Computed values

DFT (r2SCAN) run on CaIrSb (No. 62) finished: reflectance (450 nm) = 37 %, reflectance (550 nm) = 39 %, reflectance (633 nm) = 51 %, reflectance (650 nm) = 53 %
DFT (r2SCAN) run on CoPdCu (P4/nmm) finished: reflectance (450 nm) = 58 %, reflectance (550 nm) = 64 %, reflectance (633 nm) = 70 %, reflectance (650 nm) = 71 %